formula & space group & case & functional & remark & surface energy [J m-2] \\
\hline
triclinic Cs$_7$Zn$_{12}$InSe$_{16}$($\bar{2}$12) surface & #1 & - & r2SCAN+rVV10 & - & 0.4 \\
orthorhombic ZrMnAl(101) surface & #74 & - & r²SCAN & - & 1.8 \\
hexagonal CaRh$_2$Zn$_3$(21$\bar{3}$1) surface & #191 & - & GGA-PBEsol & - & 1.4 \\
MoNi4Cu2Bi & I-4m2 & (001) surface, no spin & r²SCAN & - & 0.2 \\
orthorhombic Ni$_2$PtGa$_3$(010) surface & #19 & no spin & r²SCAN & - & 1.4 \\
orthorhombic Tl$_2$CuVSe$_4$(021) surface & #70 & - & r2SCAN+rVV10 & - & 0.3 \\
Rb4NaTiWO3F9 & Pm & (11-1) surface & r²SCAN & - & 0.3 \\
trigonal PbSnNb$_2$S$_4$(0001) surface & #156 & - & r²SCAN & - & 0.1 \\
tetragonal copper(I) sulfide(102) surface & - & - & r²SCAN & - & 0.4 \\
cubic Sb$_4$Si$_3$O$_{12}$(321) surface & #220 & - & r2SCAN+rVV10 & may be polar & 1.1 \\
MgF2 & Fd-3m & (111) surface & r2SCAN+rVV10 & - & 0.4 \\
cubic Ti$_8$Ta$_{17}$W$_7$(100) surface & #225 & - & r²SCAN & - & 2.4 \\
orthorhombic La$_2$SiSb(010) surface & #63 & - & r²SCAN & - & 0.6 \\
tetragonal ScTiRh$_2$SbTe(001) surface & #115 & - & r²SCAN & may be polar & 1.5 \\
pyrochlore Tl$_2$Ru$_2$O$_7$(110) surface & - & - & r²SCAN & - & 1.0 \\
trigonal Li$_3$YSb$_2$(01$\bar{1}$3) surface & #164 & - & r2SCAN+rVV10 & - & 0.8 \\
ordered inverse spinel magnesium orthotitanate(103) surface & - & - & GGA-PBEsol & may be polar & 1.4 \\
tetragonal PbSiC$_2$(101) surface & #122 & - & r²SCAN & may be polar & 1.3 \\
tetragonal GeSi$_3$C$_4$(116) surface & #121 & - & r2SCAN+rVV10 & may be polar & 3.6 \\
trigonal Al$_7$Cr$_3$Te$_{14}$(0001) surface & #147 & - & r2SCAN+rVV10 & - & 0.1 \\
Mn2Ni3In & P-3m1 & (0001) surface & r²SCAN & - & 1.7 \\
monoclinic CsRbC$_2$O$_4$(021) surface & #14 & - & r2SCAN+rVV10 & perhaps lowered by a distortion & 0.3 \\
tetragonal Mn$_3$Os$_2$Ir$_4$(105) surface & #139 & - & r²SCAN & - & 2.8 \\
tetragonal NaBaHfSbO$_6$(101) surface & #131 & - & r²SCAN & - & 1.8 \\
LaVC2 & Pnma & (001) surface & r²SCAN & - & 1.1 \\
monoclinic Mg$_4$MnTaN$_6$(10$\bar{1}$) surface & #5 & - & r²SCAN & - & 1.1 \\
Pt3Te8 & R-3 & (11-20) surface & r²SCAN & - & 0.3 \\
rhombohedral CsAuTe(11$\bar{2}$0) surface & #148 & - & r2SCAN+rVV10 & - & 0.2 \\
tetragonal ZrCuGe$_2$(103) surface & #129 & - & r²SCAN & - & 1.5 \\
triclinic K$_2$PbSnBr$_2$Cl$_4$(01$\bar{1}$) surface & #1 & - & r2SCAN+rVV10 & perhaps lowered by a distortion & 0.3 \\
hexagonal NaGeP(0001) surface & #186 & - & r2SCAN+rVV10 & may be polar & 1.0 \\
orthorhombic HfTa$_5$N$_{10}$(010) surface & #38 & - & r²SCAN & - & 0.9 \\